Simulation summary

tetragonal NdNb₂Al₄ in #139 / PET-OMat-S (machine-learned potential) (remark: without LO-TO splitting) / ω_max(Γ): 334 cm-1
monoclinic Y₄GeSe₃ in #13 / SevenNet-0 (machine-learned potential) (remark: without LO-TO splitting) / ω_max(Γ): 212 cm-1